First-principles data

Formula; System; Theory; Shortest nonbonded distance from adsorbate F to surface Ti [Å]; Largest change in C-F bond length on adsorption [Å]; Largest change in C-H bond length on adsorption [Å]
CHF3 adsorbed on fluorinated anatase TiO2(101), with 5.2 terminal F and 5.2 bridging F per nm²; coverage 0.86 per nm², intact; r2SCAN+rVV10; 3.62; 0.009; -0.001